crystal & symmetry & system & theory & remark & result \\
\hline
SiH2 on the Ni-terminated (100) surface of δ-Ni2Si (axes b < a < c) bearing 2.9 PF3 species per nm² & - & in-plane cell area 1.05 nm² & optB88-vdW//rev-vdW-DF2 & the same calculation in rev-vdW-DF2 missed its lab check on clean surfaces; the layer rearranges into a higher form than its reference, and a lower one may exist & energy of formation from SiH4(g) and H2(g) -0.88 eV; change in adsorption energy relative to the clean surface (positive = weaker binding) 0.15 eV \\
MgSiO3 in non-crystalline form & - & one He atom, at one cell's bottleneck, in a ring of 3 Mg, 3 Si and 6 O atoms, centred 1.73 Å from the nearest atom of the undisturbed glass, closest contact He to Mg 1.93 Å & r2SCAN on r2SCAN+rVV10 geometries & not checked against measurements; a learned potential made the glass & permeation barrier (highest point on the lowest-barrier path through the glass, relative to the free gas) 1.17 eV; diffusion activation energy E_D (maximum along the most favourable pathway through the glass, measured from the most stable site) 1.15 eV \\
amorphous In-Zn oxide (In:Zn = 5:1) & - & O atom (bonded to 2 In and 2 Zn; 3.35 Å from the defect) at an O vacancy (charge 0; the missing O was bonded to 2 In and 2 Zn; nearest metals In at 1.6 Å, Zn at 1.9 Å, In at 2.2 Å, Zn at 2.7 Å and In at 3.8 Å) & DFT (r2SCAN) & not checked against measurements; a learned potential made the glass; it may ionize in a larger cell; with the core hole its sign may differ & initial-state O 1s binding energy relative to the average for oxygen in the defect-free film 0.71 eV; O 1s BE shift (initial state only, same atom, defective minus pristine) 0.12 eV \\
monoclinic HfO2(001) on amorphous SiO2 & - & Si atom (bonded to 4 O at 1.58 to 1.80 Å; 3.1 Å from the defect's centre; 3.8 Å into the amorphous SiO2 from the interface) at an O vacancy (charge +2; 2.0 Å into the amorphous SiO2 from the interface) in a stack & r2SCAN ΔSCF on HSE06 geometries & atoms' shifts narrowly missed their lab check; one small model of the interface; atoms move off their sites; the frozen core made Si's shifts 12% too large in test molecules & Si 2p chemical shift relative to the same atom in the absence of the defect 1.89 eV \\
YAl3N4 & Cm & Pt on Al's site, an ordered alloy, on the 2a site with 4 N neighbours at a mean 1.95 Å & hybrid DFT (HSE06) & - & nearest-neighbour Pt–N distance, charge state +3 1.81 angstrom; magnitude of the Pt displacement from its lattice site for defect charge +3 0.60 angstrom; nearest-neighbour Pt–N distance, charge state +2 1.91 angstrom; magnitude of the Pt displacement from its lattice site for defect charge +2 0.76 angstrom; nearest-neighbour Pt–N distance, charge state +1 1.91 angstrom; magnitude of the Pt displacement from its lattice site for defect charge +1 0.12 angstrom \\
isolated Zn adatom at the A step of stepped Re(0001) (square microfacet) & - & - & transition-state theory on r2SCAN+rVV10 & this method missed its lab check on barriers & jump rate per path over the step edge to the lower terrace at 25 °C 3.3e+07 s⁻¹; jump rate per path over the step edge to the lower terrace at 100 °C 3.1e+08 s⁻¹; jump rate per path over the step edge to the lower terrace at 250 °C 4.1e+09 s⁻¹; jump rate per path over the step edge to the lower terrace at 400 °C 1.7e+10 s⁻¹ \\
zinc blende AlN co-doped with 4.17% Li and 8.33% Si on the cation sites & - & unstressed, disorder represented by a single Al42Si4Li2N48 quasirandom cell & r2SCAN+rVV10 & - & volume per cation 20.64 Å^3 \\
the reaction Si2H6* → SiH3SiH2* + H* on Co/Si-terminated CoSi(100) precovered with 0.6 iPr-dad per nm² & - & 1.56 nm² cell, iPr-dad: 1,4-diisopropyl-1,4-diazabutadiene & optB88-vdW//rev-vdW-DF2 & the same calculation in rev-vdW-DF2 missed its lab check on clean surfaces' barriers; it may split as it lands & E_a from the adsorbed reactant 0.38 eV \\